[a mean-field microkinetic model on optB88-vdW//rev-vdW-DF2 (worse than guessing on published processes)] thermal CoSi2 ALD on Si-terminated CoSi2(111) with the cobalt amidinate Co(iPr-amd)2 as precursor and SiH3Cl as the subsequent co-reactant, doses: 10 Pa for 2 s then 100 Pa for 10 s, with 5 s purges, iPr-amd: N,N'-diisopropylacetamidinate (remark: this model missed its lab check; growth from the precursor alone may be false; the precursor already loosens a ligand as it lands; the model has no sink for the precursor's carbon, so any that stays limits growth; some by-products' volatility is assumed; saturation is unsure, as dense layers rebuild the surface; no growth of CoSi2, with solid C favoured; that may be false, as this functional puts deposition too far uphill): net Co growth per cycle (200 °C) = 0.00 atoms/nm², net Si growth per cycle (200 °C) = 0.00 atoms/nm²
[a mean-field microkinetic model on rev-vdW-DF2 (worse than guessing on published processes)] two-step thermal ALD of CoSi by exposure of Co/Si-terminated CoSi(100) to the (η⁵-C5H5)Co(CO)2 precursor and then the SiH2I2 co-reactant, doses: 10 Pa for 2 s then 100 Pa for 10 s, with 5 s purges (remark: this model missed its lab check; growth from the precursor alone may be false; the model has no sink for the precursor's carbon, so any that stays limits growth; some by-products' volatility is assumed; no growth of CoSi, with solid C favoured; that may be false, as this functional puts deposition too far uphill): net Co growth per cycle (100 °C) = 0.00 atoms/nm², net Si growth per cycle (100 °C) = 0.00 atoms/nm², net Co growth per cycle (200 °C) = 0.00 atoms/nm², net Si growth per cycle (200 °C) = 0.00 atoms/nm²